First-principles data

| compound | space group | case | functional | remark | result |
|---|---|---|---|---|---|
| F-modified MgO(100) (O → 2 F, 2.8 per nm²), initially bare | - | recoil ejection of MgF4 from the surface, kick along the outward normal to the group MgF4 as a whole with ligands that it shared with its neighbours, which has 4 F-Mg bonds to the surface and whose Mg is outermost, 1.41 nm² cell at 0 K | r2SCAN | on a coarse k-mesh that may miss the band edges | calculated bandgap (E_g) of the slab model before recoil momentum is imparted 4.37 eV |
| cubic boron nitride | - | B antisite on the N site (BN), charge 0, spin 1, about Cs symmetry, nucleus: B with 4 B at 1.59 to 1.74 Å, part of the defect and with the most spin | HSE06 | the ground state is unsure; in a test radical the isotropic part was over 25% off the all-electron value | isotropic component of the boron-11 hyperfine interaction -7.70 MHz; A_dip(¹¹B) (A∥ = A_iso + 2A_dip) -17.5 MHz |
| Mo | Im-3m | C-Cl pair (interstitial C and Cl on Mo's site), 108-site supercell, 3.83 Å apart, sharing no host neighbours, C beside 6 Mo | RPBE on rescaled r2SCAN geometries | not checked against measurements; the interaction reaches far, so further shells and periodic images may matter | pair binding energy (positive when binding is favorable) 0.242 eV |
| amorphous In-Zn oxide (In:Zn = 5:1) | - | In atom (neighbours O at 2.13, 2.16, 2.21, 2.22, 2.25 and 2.29 Å; nearest metal Zn at 3.09 Å; 4.9 Å from the defect) at an O vacancy with one H 2.3 Å away (charge 0; as H on metal; the missing O was bonded to 3 In; the metals nearest to the vacant site are In at 1.9 Å, In at 2.1 Å, In at 2.2 Å, In at 2.9 Å and In at 3.3 Å) | r2SCAN | not checked against measurements; a learned potential made the glass; it may ionize in a larger cell; this method's Ga and In couplings were 30 to 70% too small in two measured radicals; the isotropic part lacks core polarization; this form is never the stable one in HSE06 | isotropic part of the ¹¹⁵In hyperfine tensor 94.7 MHz; ¹¹⁵In HFCC (smallest-magnitude principal component) 92.2 MHz; principal value of A(¹¹⁵In) with the second-largest magnitude 92.5 MHz; principal value of A(¹¹⁵In) with the largest magnitude 99.5 MHz |
| YAl3 | No. 194 | randomly distributed substitutional Y on Al sites, 6.2 per 100 lattice sites, or 8% of the Al sites, atoms at rest, averaged over directions | PBEsol + Kubo-Greenwood | - | residual electrical resistivity 122 μΩ·cm; ratio of residual resistivity ρ_0 to defect content 20 μΩ cm per % of sites |
| Ta4N5 | I4/m | dissolved Re, rich limits set by the pure elements or spontaneous vacancies, ignoring other compounds | PBEsol on r2SCAN geometries | not checked against measurements; this route is in doubt | equilibrium interstitial diffusion activation energy Q in the Ta-rich limit, measured from its lowest-energy site 5.13 eV; equilibrium interstitial diffusion activation energy Q in the N-rich limit, measured from its lowest-energy site 7.87 eV |
| one Zr atom on a substrate-free 1H-MoSe2 single layer with an isolated Se vacancy in the upper atomic plane of Se | - | - | r2SCAN+rVV10 | this method missed its lab check | binding energy at the most stable site, relative to the free atom (positive = bound) 6.69 eV; energy at the most stable site relative to bulk Zr -0.74 eV; energy relative to an adatom on the pristine sheet at its deepest site -4.32 eV |
| Si0.5Ge0.5(100)-(2×1) with the dangling bond of every dimer atom saturated by one Cl | - | C atom (in C2H6Ga; bonded to 3 H and Ga; one of 2 alike) of reacted GaMe3 (split into C2H6ClGa (with Cl from the slab, on Cl) and CH3 (on Ge)), coverage 0.82 per nm² | r2SCAN+rVV10 | one random arrangement of the alloy; other products may be lower | bond distance R(C–H) 1.09 Å; bond distance R(C–Ga) 1.94 Å; height along the surface normal, measured from the adsorbate-free slab's topmost heavy atom 1.8 Å |
| reaction Ir(C2H4)2(Cp)* → Ir(cyclo[CCHCHCHCH])(C2H4)2* + H* on Ir(211) | - | - | optB88-vdW//rev-vdW-DF2 | this method puts whole depositions too far uphill; an adsorbate's ring lies on the surface, and has nearly left its metal | energy change of the surface reaction, each species adsorbed on its own -0.63 eV |
| gas-phase silylation Sc(acac)3 + SiH4 → Sc(SiH3)(acac)2 + Hacac | - | Hacac: acetylacetone (enol), acac: acetylacetonate | transition-state theory with Eckart tunneling on PBE0-D3(BJ)//ωB97X-D3(BJ) | not checked against measurements | log10 of the bimolecular rate constant in cm³/(molecule·s) at 100 °C (high-pressure limit) -41.9; log10 of the bimolecular rate constant in cm³/(molecule·s) at 200 °C (high-pressure limit) -35.9; log10 of the bimolecular rate constant in cm³/(molecule·s) at 300 °C (high-pressure limit) -32.0; log10 of the bimolecular rate constant in cm³/(molecule·s) at 400 °C (high-pressure limit) -29.2 |
| a-In–Ga–Zn–O with cation ratio In:Ga:Zn = 1:4:1 | - | O atom (bonded to 2 Ga and 2 Zn; 2.93 Å from the defect) at interstitial H (charge +1; as a hydroxyl; nearest metals Zn at 2.5 Å, Ga at 2.5 Å, Ga at 2.6 Å, Zn at 2.6 Å and Ga at 2.7 Å) | r2SCAN | such values missed their lab check; a learned potential made the glass | ¹⁷O quadrupolar coupling constant C_Q 3.24 MHz; η (EFG) 0.73 |
| 4-atom iron cluster on the (111) surface of rhodium | - | lowest form found, unreacted with the surface | RPBE | the same calculation in r2SCAN+rVV10 missed its lab check | binding energy per atom relative to isolated adatoms (positive = bound) 0.21 eV; dissociation energy for loss of one atom as an isolated adatom 0.33 eV; energy per atom above the bulk-metal reference 0.49 eV; binding energy per atom relative to free atoms (positive = bound) 3.78 eV; reaction energy for dissociation into adsorbed fragments of 2 and 2 atoms 0.57 eV |
| zirconium orthosilicate (ZrSiO4) | No. 141 | Zr-site Cr (CrZr) | DD-RSH-CAM | a charge may not be stable; less sure for a partly filled d or f shell; this method missed its lab check | ε(2−/1−) − E_v 5.07 eV; E_c − ε(2−/1−) 2.92 eV |
| cobalt monosilicide (CoSi) | No. 198 | freestanding 1.1 nm thick membrane with (100) surface orientation, made, 20 atomic layers, both faces Co/Si-terminated and cut 0.87 Å above the next Co/Si layer, with 5.2 Cl atoms/nm² adsorbed in an ordered layer on the top face | r2SCAN | magnetic here, unlike the bulk, perhaps spuriously; functionals differ widely on its moments | N(E_F) per atom of the conductor 0.284 states/(eV atom) |
| Hf2Si2O5N2 glass | - | reaction Hf-N + H2 → Hf-H + H-N of one molecule with one Hf-N bond, at one 2.41 Å bond picked as typical, with the attacked Hf bonded to 5 O and 3 N, and the leaving N to 2 Si and 2 Hf at angles of 90°, 97° and 129° to the bond | r2SCAN on r2SCAN+rVV10 geometries | barely checked against measurements; a learned potential made the glass; other bonds change too; probably about 0.2 eV too low, to judge by coupled cluster on molecules; the search is unsure in glasses with a metal; the attacked bond doesn't fully break; the product is barely a minimum | E_TS (vs. free gas + empty glass) 2.51 eV; ΔE‡ relative to the molecule's lowest minimum beside the bond 1.93 eV |
| reaction IrCl(CO)3* → Ir(CO)3* + Cl* on Si-terminated IrSi(011) (axes b < a < c) precovered with 7.6 Cl per nm² | - | 1.57 nm² cell | rev-vdW-DF2 | this method missed its lab check on clean surfaces' barriers; the barrier may be far too high, as the path may not begin at the reactant's lowest pose; the layer rearranges into a higher form than its reference, and a lower one may exist; it binds differently on the clean surface | transition-state energy relative to that on the clean surface, both referenced to the gas phase 2.80 eV |